CuCdAlS3 (Cm) / SevenNet-l3i5 (machine-learned potential) / bulk elastic modulus: 64 GPa
C15 HfCo2 / DFT-PBEsol / bulk elastic modulus: 192 GPa [lab value: bulk modulus 167 GPa]
Ca2Ni2O5 (P4/mmm) / MACE-MPA-0 (machine-learned potential) / bulk elastic modulus: 114 GPa
CsRbBr2I4 (No. 166) / DFT-PBEsol / bulk elastic modulus: 9 GPa
Cd2LaRh (No. 63) / PET-MAD-S 1.6 (machine-learned potential) / bulk elastic modulus: 65 GPa
YNiCu (No. 51) / SevenNet-0 (machine-learned potential) (remark: doubtful: it relaxed to a cell whose proportions differ from the given one's by over 8%) / bulk elastic modulus: 85 GPa
CuAgSbO3 (No. 7), fixed CuAgBiO3 cell / DFT-r2SCAN / bulk elastic modulus: 42 GPa
MnPtSn (No. 216), fixed UPtSn cell / DFT-PBEsol / bulk elastic modulus: 33 GPa
Sc4FePd (No. 123) / PET-OMat-S (machine-learned potential) / bulk elastic modulus: 67 GPa
Zn3SeTe2 (I-4m2) / PET-MAD-S 1.6 (machine-learned potential) / bulk elastic modulus: 50 GPa
ZrFeC2 (No. 129) / rVV10 / bulk elastic modulus: 240 GPa
TiGa7 (Fm-3m), on the lattice of TiAl7 / DFT-PBEsol / bulk elastic modulus: 92 GPa
Ti4InAs3 (No. 194) / DFT-r2SCAN / bulk elastic modulus: 108 GPa
BaSbAsO6 (P-31m) / MACE-MPA-0 (machine-learned potential) / bulk elastic modulus: 90 GPa
ScFeCo (Imma) / SevenNet-l3i5 (machine-learned potential) / bulk elastic modulus: 103 GPa
Sr2CaCoS6 (No. 14) / PET-OMat-S (machine-learned potential) / bulk elastic modulus: 52 GPa
Mn4C2PSe (No. 187) / DFT-r2SCAN / bulk elastic modulus: 119 GPa
La2PdNiSn2 (No. 187) / DFT-PBEsol / bulk elastic modulus: 75 GPa
SrCaIn2Al2Te8 (P422) / DFT-PBEsol / bulk elastic modulus: 27 GPa
L12 Cu3Al / EAM (force field) / bulk elastic modulus: 86 GPa
VMo3S7Se (No. 156) / rVV10 / bulk elastic modulus: 55 GPa
Cs2AuAs (No. 63) / PBEsol+D3(BJ) (remark: doubtful: it relaxed to a cell whose proportions differ from the given one's by over 8%) / bulk elastic modulus: 30 GPa
In5Al3As5Sb3 (No. 160) / PET-OMAD-S (machine-learned potential) / bulk elastic modulus: 51 GPa
Ca2Ag2AlSn3 (No. 8), under 0.5 GPa / DFT-PBEsol / bulk elastic modulus: 61 GPa
Lu4NO3 (Pm-3m), on the lattice of Sc4NO3 / DFT-HSE06 / bulk elastic modulus: 350 GPa
LiCu4S4 (No. 164) / PET-OMat-S (machine-learned potential) / bulk elastic modulus: 52 GPa
Al7As4Sb3 (No. 146) / DFT-r2SCAN / bulk elastic modulus: 66 GPa
Cd5HgSSe5 (No. 146) / Stillinger-Weber (force field) / bulk elastic modulus: 54 GPa
CaPd3Ge (No. 74), fixed BaPd3Ge cell / DFT-PBEsol / bulk elastic modulus: 47 GPa
niobium oxide arsenate (NbAsO5) (No. 129) / PET-MAD-S 1.6 (machine-learned potential) / bulk elastic modulus: 95 GPa
Ta2Al (No. 139) / DFT-r2SCAN / bulk elastic modulus: 174 GPa
CoNi2Al8 (No. 2) / DFT-r2SCAN / bulk elastic modulus: 100 GPa